Computed values

When Ag<sub>2</sub>SrGeF<sub>8</sub> [P2/m, No. 10] is calculated with r2SCAN, the energy separation ΔE to the next valence band is 0.19 eV.

We ran r2SCAN on Pt<sub>6</sub>NbLi [P4/mmm, No. 123] and found that its modulus of the niobium nuclear quadrupole coupling e²Qq/h is 3.91 MHz and its highest ν<sub>NQR</sub>(Nb) is 0.651 MHz.